Calculated properties

Crystal & Case & Theory & Result \\
\hline
transition state of the gas-phase protolysis Mo(CH2CHCH2)Cp(CO)2 + HCl → Mo(CH2CHCH2)Cl(CO)2 + CpH & singlet reaction channel & ωB97X-D3(BJ) & length of the forming H–C bond 1.23 Å; forming-bond H-C Mayer BO 0.62 \\
gas-phase TS for protolytic formation of RhCl(CO)2 from Rh(CH2CHCH2)(CO)2 and HCl with release of CH3CHCH2 & singlet reaction channel & ωB97X-D3(BJ) & length of the forming H–C bond 1.45 Å; forming-bond H-C Mayer BO 0.33 \\
the transition state of the gas-phase protolysis Rh(CH2CHCHCH2)Cp + HCOOH → Rh(CH2CHCHCH2)(HCOO) + CpH & singlet path & ωB97X-D3(BJ) & length of the forming H–C bond 1.40 Å; forming-bond H-C Mayer BO 0.46 \\
gas-phase TS for protolytic formation of BCl(CH3)2 from B(CH3)3 and HCl with release of CH4 & singlet reaction channel & ωB97X-D3(BJ) & length of the forming H–C bond 1.41 Å; forming-bond H-C Mayer BO 0.33 \\
the transition state of the gas-phase protolysis Al(CH3)3 + CH3OH → Al(CH3O)(CH3)2 + CH4 & singlet path & ωB97X-D3(BJ) & length of the forming H–C bond 1.49 Å; forming-bond H-C Mayer BO 0.37 \\
pre-reaction complex in the gas-phase reaction of Al(CH3)3 with Si(OH)(NH2)3 to give Al(OSi(NH2)3)(CH3)2 and CH4 & singlet; second reactant: a molecular model of a silanol on nitride; surface modeled: silicon nitride & ωB97X-D3(BJ) & hydrogen–carbon distance for the bond that the reaction forms 2.30 Å; bond order (Mayer) of the H–C bond formed on going from reactants to products 0.06 \\